{"compound": "Zr₂PS₂", "space_group": "#166", "system": "ultrathin sheet, 1 ML", "method": "r2SCAN+D3(BJ)", "DOS near EF (about ±0.2 eV) [states/eV per atom]": 0.368}
{"compound": "BaLaPd₂Sb₂", "space_group": "#164", "system": "(11-20) surface, 9.1 Å slab", "method": "GGA-PBEsol", "remark": "doubtful", "DOS near EF (about ±0.2 eV) [states/eV per atom]": 0.588}
{"compound": "HfTa5W6", "space_group": "Immm", "system": "(001) surface, 20.5 Å film", "method": "HSE", "DOS near EF (about ±0.2 eV) [states/eV per atom]": 0.783}
{"compound": "Sr₂NiGe", "space_group": "#160", "system": "(11-20) surface, 6.3 Å slab", "method": "GGA-PBEsol", "DOS near EF (about ±0.2 eV) [states/eV per atom]": 0.967}
{"compound": "YZrCu2Ga2", "space_group": "P-6m2", "system": "(11-20) surface, 6.4 Å film", "method": "r²SCAN", "DOS near EF (about ±0.2 eV) [states/eV per atom]": 0.855}
{"compound": "BaSbAs", "space_group": "#156", "system": "(11-20) surface, 7.2 Å slab", "method": "HSE", "DOS near EF (about ±0.2 eV) [states/eV per atom]": 0.339}
{"compound": "La₅Ag₄", "space_group": "#12", "system": "(010) surface, 8.0 Å slab", "method": "rMS-RPBEl", "DOS near EF (about ±0.2 eV) [states/eV per atom]": 1.126}
{"compound": "Sc2MoSi2", "space_group": "P4/mbm", "method": "GGA-PBEsol", "DOS near EF (about ±0.2 eV) [states/eV per atom]": 0.606, "shear modulus (VRH average) [GPa]": 92.87, "E_Hill [GPa]": 226.6, "C11 [GPa]": 285.1, "C12 [GPa]": 89.08, "C13 [GPa]": 83.08}
{"compound": "CaCoGa₄", "space_group": "#51", "system": "(001) surface, 20.3 Å slab", "method": "SG4", "DOS near EF (about ±0.2 eV) [states/eV per atom]": 0.438}
{"compound": "Zr5Ga3", "space_group": "I4/mcm", "system": "(101) surface, 9.5 Å film", "method": "GGA-PBEsol", "DOS near EF (about ±0.2 eV) [states/eV per atom]": 1.182}
{"compound": "CrTiHfN₃", "space_group": "#156", "system": "(11-20) surface, 7.7 Å slab", "method": "GGA-PBEsol", "remark": "not the ground state", "DOS near EF (about ±0.2 eV) [states/eV per atom]": 0.407, "spin polarisation in the vicinity of the Fermi level [%]": 4.60, "maximum local spin moment [μB]": 2.203}
{"compound": "Co₂PtNi₂Al₅", "space_group": "#123", "system": "(110) surface, 4.0 Å slab", "method": "vdW-DF2", "DOS near EF (about ±0.2 eV) [states/eV per atom]": 0.825}